Relaxed structures from a DFT study of Te on Sb's site at the Sb core of the 30° Shockley partial in AlSb (F-43m)

They can include metastable forms and reference structures, such as a clean host or a free molecule. Learned potentials proposed many of the starting structures, and made any amorphous part.

The defect in the dipole's cell (Al288Sb287Te, charge +1), relaxed in r2SCAN:
576
Lattice="23.3494 -21.4254 1.0394 22.1577 21.4254 -0.9375 0 0 17.4789" pbc="T T T"
Sb 13.611 10.244 -0.401
Al 16.15 11.125 -0.265
Al 31.301 11.178 -0.33
Sb 18.723 6.679 -0.215
Sb 26.314 6.681 -0.18
Al 21.252 7.563 -0.179
Al 28.829 7.574 -0.237
Sb 21.23 10.241 -0.195
Sb 28.797 10.25 -0.244
Al 23.756 11.131 -0.19
Sb 16.18 13.809 -0.234
Sb 23.765 13.809 -0.151
Al 18.718 14.694 -0.16
Al 26.287 14.705 -0.187
Al 18.785 4.002 -0.141
Al 26.388 4.006 -0.118
Sb 18.787 17.373 -0.061
Sb 26.331 17.383 -0.1
Al 16.424 0.446 0.044
Al 24.008 0.439 0.037
Al 21.324 18.281 -0.037
Sb 13.914 -0.47 0.096
Al 14.094 -3.133 0.281
Al 29.274 -3.118 0.254
Sb 31.913 -7.566 0.422
Sb 34.462 -3.915 0.418
Al 11.632 -6.668 0.493
Al 34.443 -6.621 0.524
Sb 11.582 -3.986 0.465
Sb 9.132 -7.587 0.638
Al 6.694 -3.143 0.755
Al 37.02 -3.074 0.913
Sb 6.892 -0.463 0.899
Al 4.394 0.463 1.027
Sb 44.874 -0.464 1.187
Al 42.382 0.45 1.253
Sb 4.628 3.134 1.317
Sb 37.194 -0.415 1.387
Al 7.194 4.006 1.383
Sb 7.245 6.687 1.495
Al 37.578 4.08 1.623
Sb 37.623 6.741 1.663
Al 9.796 7.54 1.695
Sb 12.393 3.05 1.829
Sb 35.073 3.255 1.817
Al 32.588 7.635 1.807
Sb 32.567 10.297 1.828
Al 12.343 11.165 1.76
Sb 14.895 6.66 1.867
Sb 30.096 6.689 1.939
Sb 17.423 10.237 1.932
Al 27.535 11.131 1.95
Al 14.939 3.974 1.953
Al 30.162 4.012 2.007
Sb 22.525 6.676 2.013
Al 17.433 7.554 1.956
Al 25.046 7.564 2.004
Sb 25.016 10.24 1.991
Al 19.957 11.125 1.987
Sb 19.978 13.806 2.027
Sb 27.528 13.805 1.989
Al 22.508 14.7 2.042
Sb 32.744 -0.456 2.12
Sb 20.072 3.115 2.062
Sb 27.656 3.112 2.07
Al 22.595 4 2.078
Sb 22.57 17.38 2.138
Al 25.098 18.291 2.109
Sb 25.307 -0.456 2.216
Sb 17.706 -0.448 2.243
Al 20.218 0.444 2.216
Al 27.818 0.438 2.181
Al 12.709 0.424 2.301
Sb 20.397 -18.296 2.403
Al 22.918 -17.388 2.362
Sb 22.995 -14.713 2.448
Al 22.996 -6.687 2.447
Sb 22.933 -4.013 2.369
Al 17.86 -3.12 2.384
Al 25.455 -3.129 2.378
Al 17.975 -13.802 2.51
Al 25.525 -13.821 2.457
Sb 17.981 -11.131 2.533
Sb 25.551 -11.144 2.486
Al 28.086 -10.264 2.532
Al 20.498 -10.246 2.485
Sb 20.475 -7.572 2.461
Sb 28.076 -7.585 2.5
Al 15.413 -6.692 2.534
Sb 15.354 -4.02 2.468
Sb 30.566 -4.015 2.48
Al 33.091 -3.081 2.534
Al 30.609 -6.693 2.582
Al 35.053 0.716 2.632
Sb 33.167 -11.186 2.689
Al 12.926 -10.245 2.651
Sb 12.898 -7.573 2.659
Sb 35.714 -7.562 2.741
Al 10.388 -3.229 2.748
Al 7.884 -6.729 2.851
Sb 7.877 -4.061 2.935
Al 38.261 -6.709 2.979
Sb 38.321 -4.027 3.075
Al 8.043 0.472 3.144
Al 40.881 -3.149 3.169
Sb 3.124 -0.45 3.207
Te 10.441 -0.616 3.256
Al 0.618 0.457 3.288
Sb 41.142 -0.479 3.416
Al 38.645 0.396 3.528
Sb 8.468 3.099 3.585
Sb 38.801 3.096 3.759
Sb 11.065 6.609 3.918
Al 36.364 7.628 3.857
Al 11.058 3.903 3.956
Al 33.871 4.185 4.009
Sb 33.829 6.824 3.998
Al 13.601 7.541 4.028
Sb 13.608 10.239 3.97
Al 31.308 11.146 4.039
Al 28.832 7.573 4.128
Sb 28.796 10.245 4.125
Al 16.145 11.128 4.105
Sb 16.171 13.815 4.138
Sb 16.256 3.103 4.173
Sb 31.428 3.109 4.179
Al 18.786 4 4.229
Al 26.387 4.001 4.248
Sb 18.721 6.675 4.155
Sb 26.318 6.676 4.186
Al 21.25 7.56 4.19
Sb 21.228 10.238 4.173
Al 23.753 11.128 4.18
Sb 23.763 13.806 4.219
Al 18.71 14.695 4.213
Al 26.284 14.701 4.19
Al 31.526 0.412 4.329
Sb 23.874 3.11 4.271
Sb 18.774 17.376 4.319
Sb 26.324 17.379 4.279
Al 21.311 18.282 4.333
Sb 21.525 -0.451 4.395
Sb 29.026 -0.461 4.409
Al 16.463 0.44 4.437
Al 24.033 0.437 4.385
Sb 24.17 -18.29 4.539
Al 26.711 -17.39 4.548
Al 21.657 -3.124 4.54
Sb 13.96 -0.47 4.539
Al 19.143 -17.398 4.6
Sb 26.786 -14.712 4.642
Al 21.736 -13.821 4.638
Sb 24.265 -7.579 4.641
Al 19.207 -6.688 4.643
Sb 19.144 -4.015 4.565
Sb 26.736 -4.023 4.585
Al 29.261 -3.125 4.63
Sb 19.217 -14.72 4.679
Al 29.328 -13.831 4.711
Sb 21.756 -11.144 4.667
Sb 29.362 -11.146 4.731
Al 24.282 -10.255 4.666
Al 16.719 -10.248 4.724
Sb 16.694 -7.58 4.703
Al 26.794 -6.699 4.671
Al 14.107 -3.145 4.667
Sb 14.206 -11.138 4.807
Al 31.903 -10.259 4.849
Sb 31.916 -7.563 4.791
Sb 34.48 -3.913 4.782
Al 11.656 -6.747 4.892
Al 34.449 -6.621 4.891
Sb 11.628 -4.084 4.927
Sb 9.136 -7.615 5.016
Al 6.683 -3.138 5.163
Al 35.106 0.716 5.248
Al 37.058 -3.107 5.261
Sb 6.849 -0.457 5.341
Al 4.36 0.467 5.424
Sb 44.838 -0.459 5.556
Al 42.333 0.449 5.646
Sb 37.419 -0.482 5.734
Sb 4.618 3.136 5.696
Al 7.182 4.005 5.771
Sb 7.242 6.686 5.866
Al 37.601 4.083 5.953
Sb 37.629 6.742 6.02
Sb 35.112 3.232 6.141
Al 9.793 7.542 6.068
Al 12.341 11.165 6.129
Sb 12.392 3.026 6.21
Sb 14.893 6.652 6.238
Al 32.581 7.632 6.212
Sb 32.568 10.288 6.216
Al 14.937 3.964 6.324
Al 30.151 4.011 6.344
Sb 30.088 6.686 6.308
Al 17.431 7.55 6.325
Sb 17.421 10.232 6.299
Al 27.53 11.117 6.322
Sb 20.085 3.116 6.428
Sb 27.647 3.11 6.439
Al 22.604 4.001 6.446
Sb 22.528 6.675 6.38
Al 25.049 7.56 6.37
Sb 25.012 10.234 6.361
Al 19.955 11.119 6.355
Sb 19.976 13.8 6.393
Sb 27.518 13.788 6.362
Al 22.503 14.695 6.411
Sb 32.955 -0.397 6.478
Sb 22.558 17.374 6.504
Al 25.08 18.287 6.481
Sb 17.79 -0.46 6.594
Sb 25.277 -0.461 6.598
Al 20.28 0.446 6.573
Al 27.776 0.436 6.577
Al 22.91 -17.388 6.732
Sb 22.929 -4.015 6.738
Al 25.45 -3.132 6.749
Sb 20.385 -18.296 6.776
Sb 22.99 -14.712 6.818
Al 25.521 -13.818 6.827
Sb 20.473 -7.574 6.831
Al 22.993 -6.689 6.817
Sb 15.392 -4.044 6.831
Sb 30.59 -3.992 6.845
Al 17.89 -3.132 6.75
Al 12.66 0.393 6.753
Al 17.979 -13.801 6.874
Sb 17.982 -11.133 6.901
Sb 25.551 -11.139 6.855
Al 28.087 -10.257 6.906
Al 20.498 -10.247 6.854
Sb 28.084 -7.575 6.871
Al 15.437 -6.715 6.9
Al 30.619 -6.677 6.95
Al 33.121 -3.048 6.892
Al 12.946 -10.312 7.018
Sb 12.946 -7.662 7.02
Sb 33.165 -11.186 7.059
Sb 35.708 -7.561 7.113
Al 7.873 -6.755 7.222
Al 10.387 -3.278 7.185
Sb 7.868 -4.096 7.319
Al 38.253 -6.705 7.359
Sb 38.301 -4.021 7.471
Al 40.857 -3.137 7.546
Sb 3.079 -0.454 7.577
Al 0.594 0.464 7.644
Al 8.005 0.469 7.602
Sb 10.383 -0.672 7.821
Sb 41.048 -0.458 7.821
Al 38.54 0.476 7.978
Sb 8.459 3.104 7.969
Sb 38.777 3.151 8.143
Al 36.37 7.594 8.232
Al 11.058 3.909 8.324
Sb 11.064 6.613 8.287
Sb 13.607 10.241 8.337
Al 33.867 4.055 8.356
Sb 33.854 6.723 8.359
Al 13.601 7.544 8.396
Al 31.298 11.147 8.411
Sb 16.278 3.107 8.536
Sb 31.39 3.132 8.539
Sb 18.728 6.682 8.523
Al 28.827 7.561 8.502
Sb 21.227 10.24 8.544
Sb 28.793 10.232 8.496
Al 16.147 11.123 8.473
Al 23.752 11.127 8.55
Sb 16.175 13.807 8.504
Al 31.604 0.469 8.62
Sb 23.877 3.11 8.644
Al 18.8 4.007 8.594
Al 26.39 4.002 8.62
Sb 26.312 6.675 8.558
Al 21.256 7.564 8.559
Sb 23.755 13.804 8.59
Al 18.712 14.692 8.578
Al 26.275 14.697 8.559
Sb 26.306 17.373 8.648
Sb 29.095 -0.451 8.746
Sb 18.775 17.372 8.677
Al 21.308 18.28 8.699
Sb 14.114 -0.494 8.839
Sb 21.524 -0.452 8.783
Al 16.572 0.449 8.772
Al 24.026 0.438 8.772
Sb 24.164 -18.286 8.909
Al 26.703 -17.383 8.923
Sb 19.153 -4.02 8.943
Al 21.662 -3.125 8.914
Al 19.138 -17.389 8.975
Sb 26.783 -14.707 9.012
Al 21.732 -13.817 9.01
Sb 21.755 -11.14 9.039
Al 24.281 -10.252 9.036
Sb 24.267 -7.574 9.011
Al 19.209 -6.693 9.019
Al 26.797 -6.692 9.04
Sb 26.741 -4.014 8.953
Al 14.143 -3.174 9.025
Al 29.271 -3.119 8.993
Sb 19.211 -14.712 9.053
Al 29.329 -13.839 9.089
Sb 29.361 -11.153 9.103
Al 16.717 -10.264 9.098
Sb 16.698 -7.593 9.081
Sb 14.209 -11.172 9.194
Al 31.9 -10.26 9.219
Sb 31.911 -7.564 9.162
Al 11.693 -6.867 9.235
Sb 11.711 -4.24 9.242
Sb 34.462 -3.914 9.157
Al 34.442 -6.62 9.263
Sb 9.139 -7.624 9.384
Al 6.656 -3.133 9.524
Al 37.02 -3.073 9.651
Sb 6.718 -0.449 9.736
Al 4.261 0.482 9.806
Sb 44.849 -0.463 9.914
Al 42.361 0.453 9.986
Sb 37.196 -0.413 10.124
Sb 4.608 3.141 10.07
Al 7.189 3.988 10.162
Sb 7.241 6.674 10.246
Al 37.577 4.081 10.367
Sb 37.621 6.742 10.414
Al 9.792 7.539 10.441
Al 32.587 7.619 10.548
Al 12.341 11.164 10.498
Sb 12.442 3.063 10.561
Sb 35.072 3.254 10.558
Sb 14.91 6.676 10.603
Sb 32.571 10.277 10.57
Al 14.969 3.995 10.685
Al 30.16 4.005 10.748
Sb 30.093 6.68 10.68
Al 17.444 7.565 10.694
Al 25.049 7.563 10.743
Sb 17.426 10.244 10.671
Sb 25.014 10.237 10.73
Al 19.958 11.127 10.726
Al 27.533 11.123 10.688
Sb 27.527 13.794 10.725
Sb 10.442 -0.682 10.799
Sb 20.085 3.118 10.8
Sb 27.653 3.109 10.811
Al 22.604 4.004 10.816
Sb 22.529 6.678 10.752
Sb 19.972 13.807 10.766
Al 22.498 14.698 10.782
Al 25.066 18.286 10.848
Sb 32.742 -0.456 10.861
Al 27.815 0.436 10.924
Sb 22.545 17.376 10.878
Sb 17.786 -0.455 10.987
Sb 25.304 -0.456 10.964
Al 12.84 0.433 10.975
Al 20.275 0.449 10.96
Sb 20.387 -18.294 11.142
Al 22.907 -17.384 11.101
Sb 22.933 -4.011 11.115
Al 17.894 -3.128 11.123
Al 25.455 -3.128 11.121
Sb 22.989 -14.709 11.188
Al 25.519 -13.817 11.198
Sb 25.547 -11.14 11.226
Al 20.497 -10.246 11.228
Sb 20.474 -7.572 11.208
Sb 28.074 -7.583 11.241
Al 22.995 -6.687 11.19
Sb 15.4 -4.045 11.21
Sb 30.564 -4.014 11.22
Al 17.973 -13.803 11.253
Sb 17.979 -11.133 11.281
Al 28.083 -10.263 11.276
Al 15.436 -6.716 11.273
Al 30.607 -6.692 11.322
Al 33.089 -3.081 11.274
Sb 33.164 -11.187 11.428
Al 12.95 -10.32 11.402
Sb 12.951 -7.672 11.416
Al 10.428 -3.3 11.382
Al 35.053 0.716 11.372
Sb 35.712 -7.562 11.479
Al 7.881 -6.736 11.585
Al 38.259 -6.708 11.718
Sb 7.893 -4.075 11.662
Sb 38.318 -4.026 11.815
Al 40.877 -3.148 11.911
Al 8.177 0.397 11.877
Sb 3.02 -0.456 11.962
Al 0.541 0.466 12.038
Sb 41.139 -0.478 12.16
Al 38.641 0.396 12.272
Sb 8.514 3.05 12.327
Sb 38.798 3.096 12.504
Al 36.366 7.626 12.617
Al 11.089 3.902 12.688
Sb 11.075 6.609 12.65
Sb 33.829 6.823 12.744
Sb 13.61 10.246 12.707
Al 33.871 4.184 12.752
Al 13.607 7.55 12.763
Al 16.148 11.133 12.845
Al 31.309 11.145 12.773
Sb 16.273 3.115 12.907
Sb 31.428 3.108 12.921
Sb 18.729 6.683 12.893
Sb 26.318 6.676 12.927
Al 21.256 7.565 12.93
Al 28.832 7.573 12.869
Sb 21.23 10.241 12.913
Sb 28.797 10.244 12.863
Al 23.755 11.129 12.919
Sb 16.17 13.819 12.878
Al 26.282 14.702 12.921
Sb 23.874 3.111 13.014
Al 18.797 4.008 12.965
Al 26.386 4.001 12.99
Sb 23.762 13.806 12.956
Al 18.709 14.697 12.955
Sb 26.323 17.378 13.002
Al 16.499 0.449 13.137
Al 24.033 0.439 13.14
Al 31.524 0.411 13.071
Sb 18.769 17.377 13.062
Al 21.305 18.282 13.08
Sb 14.021 -0.467 13.211
Sb 29.024 -0.46 13.152
Sb 21.524 -0.448 13.164
Sb 24.152 -18.285 13.28
Al 19.139 -17.397 13.343
Al 26.695 -17.381 13.294
Sb 19.147 -4.011 13.323
Sb 26.734 -4.021 13.328
Al 21.659 -3.121 13.29
Sb 19.215 -14.718 13.423
Sb 26.78 -14.705 13.384
Al 21.733 -13.819 13.381
Sb 21.754 -11.142 13.411
Al 24.28 -10.254 13.408
Sb 24.263 -7.577 13.384
Al 19.207 -6.685 13.394
Al 26.793 -6.697 13.412
Al 14.117 -3.143 13.373
Al 29.26 -3.124 13.371
Al 29.328 -13.836 13.459
Sb 29.362 -11.15 13.473
Al 16.718 -10.246 13.475
Sb 16.694 -7.577 13.462
Sb 31.916 -7.564 13.53
Sb 34.479 -3.914 13.522
Sb 14.208 -11.141 13.589
Al 31.902 -10.26 13.589
Al 11.672 -6.767 13.584
Al 34.449 -6.621 13.63
Sb 11.656 -4.118 13.581
Sb 9.145 -7.618 13.743
Al 6.677 -3.123 13.873
Al 37.058 -3.107 14.003
Sb 6.79 -0.442 14.029
Al 35.108 0.716 13.988
Al 4.314 0.474 14.125
Sb 44.819 -0.46 14.323
Al 42.318 0.449 14.401
Sb 4.622 3.136 14.423
Sb 37.419 -0.482 14.478
Al 7.207 3.97 14.499
Sb 7.251 6.661 14.601
Al 37.601 4.084 14.702
Sb 37.631 6.744 14.776
Al 9.797 7.535 14.802
Sb 10.287 -0.598 14.938
Sb 12.436 3.059 14.935
Sb 35.113 3.233 14.883
Al 12.342 11.165 14.869
Sb 14.908 6.676 14.973
Sb 30.09 6.693 15.05
Al 32.582 7.644 14.954
Sb 17.429 10.244 15.038
Sb 32.566 10.303 14.958
Al 14.955 3.995 15.056
Al 30.151 4.017 15.086
Sb 22.528 6.677 15.122
Al 17.441 7.564 15.063
Al 25.049 7.563 15.111
Sb 25.016 10.239 15.1
Al 19.961 11.127 15.095
Al 27.535 11.128 15.057
Sb 19.982 13.806 15.133
Sb 27.528 13.8 15.091
Al 22.51 14.7 15.149
Sb 32.957 -0.397 15.217
Sb 20.077 3.118 15.173
Sb 27.647 3.113 15.181
Al 22.599 4.001 15.189
Sb 22.57 17.378 15.243
Al 25.096 18.289 15.21
Sb 25.275 -0.459 15.348
Al 12.661 0.403 15.338
Al 20.236 0.447 15.33
Al 27.775 0.438 15.322
Sb 17.727 -0.445 15.36
Sb 20.381 -18.297 15.519
Al 22.905 -17.387 15.477
Sb 22.928 -4.013 15.488
Al 17.868 -3.118 15.495
Al 25.449 -3.13 15.493
Sb 22.989 -14.711 15.56
Al 17.98 -13.798 15.62
Al 25.52 -13.817 15.57
Sb 25.552 -11.138 15.596
Al 28.088 -10.255 15.644
Al 20.498 -10.244 15.599
Sb 20.472 -7.571 15.58
Sb 28.085 -7.574 15.61
Al 15.418 -6.689 15.645
Al 22.992 -6.688 15.562
Sb 15.364 -4.017 15.575
Sb 30.591 -3.992 15.585
Al 33.121 -3.048 15.632
Sb 17.982 -11.129 15.651
Al 30.621 -6.677 15.689
Al 10.369 -3.106 15.718
Sb 33.167 -11.191 15.796
Al 12.93 -10.253 15.779
Sb 12.908 -7.585 15.789
Sb 35.709 -7.561 15.853
Al 7.881 -6.728 15.941
Sb 7.898 -4.07 16.015
Al 38.254 -6.705 16.101
Sb 38.301 -4.021 16.213
Al 8.217 0.422 16.208
Al 40.858 -3.138 16.293
Sb 3.108 -0.453 16.318
Al 0.616 0.46 16.396
Sb 41.047 -0.46 16.577
Al 38.541 0.472 16.723
Sb 8.488 3.074 16.7
Sb 38.781 3.146 16.885
Al 11.062 3.91 17.037
Sb 11.072 6.614 17.023
Al 36.364 7.62 16.975
Al 33.868 4.063 17.096
Sb 33.854 6.735 17.1
Al 13.605 7.548 17.133
Sb 16.256 3.113 17.278
Sb 31.393 3.137 17.279
Al 31.608 0.473 17.359
Sb 23.874 3.112 17.386
Sb 21.499 -0.45 17.53
Sb 29.101 -0.45 17.485
Sb 24.172 -18.288 17.646
Al 19.14 -17.391 17.719
Al 26.713 -17.388 17.653
Sb 19.132 -4.01 17.687
Sb 26.745 -4.015 17.693
Al 21.647 -3.122 17.657
Sb 19.216 -14.713 17.794
Sb 26.788 -14.711 17.75
Al 21.735 -13.818 17.752
Al 29.334 -13.841 17.813
Sb 29.364 -11.154 17.837
Sb 21.759 -11.141 17.779
Al 24.284 -10.252 17.777
Al 16.711 -10.246 17.84
Sb 16.682 -7.574 17.824
Sb 24.27 -7.575 17.75
Al 19.198 -6.684 17.76
Al 26.799 -6.692 17.779
Sb 14.196 -11.137 17.941
Al 31.903 -10.263 17.956
